Simulation summary

α-quartz SiO2(0001) with 9.7 geminal silanols per nm², then modified (added HCl: 4.2 per nm²), recoil ejection of HCl from the surface, kick along the outward normal to the group HCl as a whole, which has no covalent bonds to the surface and whose H lies 0.93 Å below the highest atom, 1.44 nm² cell at 0 K, one trajectory after a recoil of 0.381 eV by r2SCAN molecular dynamics (remark: may be off, as the trajectory didn't conserve energy well) => surface-normal KE of HCl at 35.8 fs 0.35 eV, surface-normal KE of HCl at 74.8 fs 0.32 eV, surface-normal KE of HCl at 113.8 fs 0.27 eV, surface-normal KE of HCl at 157.3 fs 0.24 eV, surface-normal KE of HCl at 203.8 fs 0.19 eV, surface-normal KE of HCl at 254.8 fs 0.16 eV